When B2 NiTi is calculated with DFT-PBE, the ρ$_{calc}$ is 6.490 g cm⁻³, the mean nearest-neighbour distance is 2.607 Å, the lattice parameter a is 3.010 Å and the ⟨d⟩ from the Ti site to its 8 NNs is 2.607 Å. Experimentally, it has a density of 6.5 g/cm³ (β) and a = 3.015 Å (B2, 298 K).
We ran DFT-PBE on KBiHf$_2$O$_6$ (No. 225) and found that its ρ$_{calc}$ is 8.191 g cm⁻³, its mean nearest-neighbour distance is 2.243 Å, its lattice parameter a is 8.284 Å and its ⟨d⟩ from the Bi site to its 12 NNs is 2.929 Å.
When SnZnO$_2$ (No. 160) is calculated with DFT-PBEsol, the ρ$_{calc}$ is 6.225 g cm⁻³, the mean nearest-neighbour distance is 2.081 Å, the lattice parameter a is 3.265 Å, the c is 37.47 Å and the ⟨d⟩ from the Sn site to its 4 NNs is 2.300 Å.
We ran DFT-PBE on Pb$_2$SnTiO$_6$ (No. 160) and found that its ρ$_{calc}$ is 8.341 g cm⁻³, its mean nearest-neighbour distance is 2.082 Å, its lattice parameter a is 5.736 Å and its c is 14.19 Å.
When MgHg2ZnSe4 (C2) is calculated with DFT-PBEsol, the ρ$_{calc}$ is 6.321 g cm⁻³, the mean nearest-neighbour distance is 2.549 Å, the lattice parameter a is 8.377 Å, the b lattice parameter is 24.13 Å, the c is 5.914 Å and the conventional-cell β is 134.8 °.
We ran DFT-PBE on Li$_2$PbTeO$_6$ (No. 146) and found that its ρ$_{calc}$ is 6.466 g cm⁻³, its mean nearest-neighbour distance is 1.989 Å, its lattice parameter a is 5.289 Å, its c is 14.14 Å and its ⟨d⟩ from the Pb site to its 6 NNs is 2.219 Å.
We ran DFT-PBE on BaSrNb$_2$O$_6$ (No. 225) (-1.5% (001) biaxial strain) and found that its ρ$_{calc}$ is 6.292 g cm⁻³, its mean nearest-neighbour distance is 2.190 Å, its minimum first-shell distance around Nb is 2.014 Å, its longest Nb–X distance (X = first-shell neighbor) is 2.062 Å and its out-of-plane strain normal to (001) is 0.846 %.
We ran PBE+D3(BJ) on tantalum(IV) oxide (No. 194) and found that its ρ$_{calc}$ is 9.457 g cm⁻³, its mean nearest-neighbour distance is 2.079 Å, its lattice parameter a is 2.963 Å, its c is 9.836 Å and its ⟨d⟩ from the Ta site to its 6 NNs is 2.079 Å. Experimentally, TaO2 (tetragonal, P42/mnm) has a density of 10 g/cm³ (298 K).
We ran PBE+D3(BJ) on SnVS4 (P-6m2) and found that its ρ$_{calc}$ is 4.364 g cm⁻³, its mean nearest-neighbour distance is 2.484 Å, its lattice parameter a is 3.391 Å, its c is 11.38 Å and its ⟨d⟩ from the Sn site to its 6 NNs is 2.558 Å.
When NaLaPI (No. 123) is calculated with DFT-PBE, the ρ$_{calc}$ is 4.371 g cm⁻³, the mean nearest-neighbour distance is 3.022 Å, the lattice parameter a is 4.274 Å, the c is 6.651 Å and the ⟨d⟩ from the P site to its 6 NNs is 3.123 Å.
When CuGaF$_4$ (No. 166) is calculated with DFT-PBEsol, the ρ$_{calc}$ is 5.347 g cm⁻³, the mean nearest-neighbour distance is 2.059 Å, the lattice parameter a is 3.614 Å, the c is 17.24 Å and the ⟨d⟩ from the Ga site to its 8 NNs is 2.087 Å.
When tin(IV) oxide (No. 9) is calculated with DFT-PBE, the ρ$_{calc}$ is 3.622 g cm⁻³, the mean nearest-neighbour distance is 1.955 Å, the lattice parameter a is 5.738 Å, the b lattice parameter is 10.07 Å, the c is 9.562 Å and the conventional-cell β is 90.52 °. Experimentally, SnO2 (cassiterite, P42/mnm) has a density of 7 g/cm³ (synthetic).